Task: estimate the r2SCAN on HSE06 geometries result for vanadium (V, which isn't a vacancy) on Si's site next to interstitial H in 4H-SiC (P63mc) (4H polytype, charge +1, spin 1/2, on the quasi-cubic site of Si, about C1 symmetry, nucleus: Si with 4 C at 1.85 to 1.95 Å and 1 V at 2.58 Å, 2.58 Å from the atom with the most spin) (remark: the isotropic part lacks core polarization).
Answer: isotropic ²⁹Si hyperfine coupling a -13.4 MHz and axial ²⁹Si hyperfine coupling b (A∥ = a + 2b) -0.61 MHz